Calculated properties

formula	case	theory	remark	result
2×1-reconstructed Si(001), otherwise Br-terminated	reaction BH3(g) → BH2* + H* (dissociative adsorption) at the two atoms of one dimer (bare Si and bare Si), 2.36 nm² cell	r2SCAN+rVV10	not checked against measurements	energy change on going from the separated reactants to the product -2.32 eV
amorphous Si3N4 with 4.3 NH2 and 4.3 NH per nm²	reaction N-H* + Ru(cymene)(chd) → N-Ru(cymene)(chd·H)* (Ru(cymene)(chd) = (1,3-cyclohexadiene)(p-cymene)ruthenium) at a full inhibitor layer of acetylacetone (enol) (bound by Hacac + NH2* → C5H7O2* + NH3; 3.4 per nm²), less one molecule per cell,, 1.16 nm² cell	optB88-vdW//r2SCAN+rVV10	not checked against measurements; a spectator ligand has slipped on or left its metal; its edge-sharing tetrahedra may be unusually reactive; one patch of a glass that a learned potential made; other bonds change too; the slab has a lower form	ΔE_rxn (separated reactants → adsorbed products) 0.37 eV
the reaction Ir(CH2CHCH2)(CO)3* → Ir(CH2CHCH)(CO)3* + H* on Al/Ir-terminated IrAl(110)	-	RPBE//rev-vdW-DF2	this method puts whole depositions too far uphill	reaction energy with each species adsorbed separately 0.10 eV
the reaction Ru(C2H5)Cp(CO)* → RuCp(CO)* + C2H5* on Ru(10-15)	-	rev-vdW-DF2	this method puts whole depositions too far uphill	reaction energy with each species adsorbed separately -0.70 eV
surface reaction SiH2CH2CHCH2_ads → SiHCH2CHCH2_ads + H_ads on NiSi(111), Ni/Si termination	-	rev-vdW-DF2	not checked against measurements; the surface itself rearranges	reaction energy with each species adsorbed separately -0.59 eV
CH3CH2CH2(ads) → CH3CHCH2(ads) + H(ads) on Si-terminated CoSi2(111)	-	optB88-vdW//rev-vdW-DF2	not checked against measurements	reaction energy with each species adsorbed separately 0.69 eV
amorphous HfO2 with 6.7 OH/nm²	reaction O-H* + HfCp(NMe2)3 → O-Hf(C5H5)(NMe2)2* + HNMe2 (HfCp(NMe2)3 = (cyclopentadienyl)tris(dimethylamido)hafnium) at a full inhibitor layer of methanethiol (bound by MeSH + OH* → CH3S* + H2O; 3.3 per nm²), 1.19 nm² cell	r2SCAN+rVV10	not checked against measurements; a spectator ligand has slipped on or left its metal; one patch of a glass that a learned potential made	ΔE_rxn (separated reactants → adsorbed products) -0.45 eV
the reaction AlCl2I* → AlClI* + Cl* on Al-terminated γ-TiAl(110)	-	rev-vdW-DF2	this method puts whole depositions too far uphill	reaction energy with each species adsorbed separately 0.12 eV
Ti(0001) with 0.8 I per nm² on its terrace	etch step *TiI2 + *I → TiI3(g) (the Ti is an adatom, and takes I from the terrace), 1.19 nm² cell	RPBE//r2SCAN+rVV10	not checked against measurements; its electronic state is in doubt; r2SCAN+rVV10's magnetism here may be an artefact	reaction energy excluding product desorption 0.12 eV
the reaction SiHCl2* → SiHCl* + Cl* on Si-terminated C49-TiSi2(021) (axes a < c < b)	-	RPBE//rev-vdW-DF2	not checked against measurements	reaction energy with each species adsorbed separately -0.38 eV
elementary step Rh(CH2CHCH2)(CO)2* + O* → Rh(CH2CHCH2)(CO)* + CO2* on Rh(111)	-	RPBE//rev-vdW-DF2	this method puts whole depositions too far uphill	reaction energy with each species adsorbed separately 0.24 eV
MoO2(NH2)*-to-MoO(NH)(OH)* conversion on Mo/N-terminated beta-Mo2N(001)	-	rev-vdW-DF2	this method puts whole depositions too far uphill	reaction energy with each species adsorbed separately 0.70 eV
α-cristobalite SiO2(101) with 4.9 single silanols per nm²	etch step (*O)3Sn(OH) + HF(g) + H2O(g) → (*O)3SnF + H2O(g) + H2O(g) (HF replacing OH, with H2O as the proton's relay; Sn in place of the reacting Si atom), 1.63 nm² cell	r2SCAN+rVV10	not checked against measurements	ΔE_rxn with reactants and products at infinite separation -0.09 eV; reaction energy from separated reactants to adsorbed products -1.50 eV; total desorption energy of the two gaseous products 1.41 eV
reaction Al(C2H5)2(EtCp)* → Al(C2H5)2* + (EtCp)* on Al-terminated RuAl(100)	-	RPBE//rev-vdW-DF2	this method puts whole depositions too far uphill	reaction energy with each species adsorbed separately -0.33 eV
the reaction Al(C2H5)2* → Al(C2H5)* + C2H5* on Al-terminated θ-CuAl2(001)	-	r2SCAN+rVV10//rev-vdW-DF2	this method puts whole depositions too far uphill	reaction energy with each species adsorbed separately -0.10 eV
clean Cu(111)	reaction Et* → CH2=CH2* + H* (ligand's decomposition on a metal; following C2H6 → Et* + H), 0.88 nm² cell	RPBE//r2SCAN+rVV10	not checked against measurements	reaction energy (ΔE_rxn) 0.37 eV; best-site reaction energy to the product, among the sites sampled 0.19 eV
clean TiN(100) surface	reaction Mo(cht)(CO)3 → C10H7MoO3* + H* (by C-H scission, with the H going to the surface's N; Mo(cht)(CO)3 = tricarbonyl(cycloheptatriene)molybdenum), 1.16 nm² cell	RPBE//r2SCAN+rVV10	not checked against measurements	ΔE, separated reactants → adsorbed products, annealed surface 1.94 eV
Cl–Si bond cleavage in adsorbed SiCl on W(110), leaving Cl* and Si*	-	rev-vdW-DF2	not checked against measurements	reaction energy with each species adsorbed separately -0.70 eV
the reaction Al(acac)(CH3)2* → Al(acac)(CH3)* + CH3* on Co(0001)	acac: acetylacetonate	RPBE//rev-vdW-DF2	this method puts whole depositions too far uphill	reaction energy with each species adsorbed separately -0.49 eV
OSG (SiCOH) with two methyl groups per three Si atoms (modeled as Si27C18O45H54)	reaction Si-O + NH3 → Si-NH2 + H-O of one molecule with one Si-O bond, at one 1.63 Å bond picked for a low transition state, with the attacked Si bonded to 4 O, and the leaving O to 2 Si at an angle of 126° to the bond	r2SCAN on r2SCAN+rVV10 geometries	the same calculation in r2SCAN+rVV10 missed its lab check on reaction energies; the glass is a bond-switching model	ΔE_r with respect to the isolated gas molecule and the empty glass host (exothermic if < 0) 0.25 eV
amorphous Al2O3 with 7.2 OH per nm²	reaction O-H* + Si(nPr)Cl3 → O-Si(nPr)Cl2* + HCl (Si(nPr)Cl3 = trichloro(propyl)silane), 1.11 nm² cell	optB88-vdW//r2SCAN+rVV10	not checked against measurements; one patch of a glass that a learned potential made; other bonds change too; the slab has a lower form	ΔE_rxn (separated reactants → adsorbed products) -1.56 eV; reaction energy between isolated reactants and isolated products -1.07 eV; desorption energy E_des of the gas-phase product 0.49 eV
dissociation of adsorbed CH2OH into adsorbed HCHO and H on Mo(111)	-	RPBE//rev-vdW-DF2	not checked against measurements	reaction energy with each species adsorbed separately -0.88 eV
CH2NH(ads) → CH2N(ads) + H(ads) on Si-terminated NbSi2(10-12)	-	r2SCAN+rVV10//rev-vdW-DF2	not checked against measurements; the surface itself rearranges	reaction energy with each species adsorbed separately -0.38 eV
the reaction HF* → F* + H* on Si-terminated tetragonal MoSi2(112)	-	rev-vdW-DF2	not checked against measurements	reaction energy with each species adsorbed separately -1.98 eV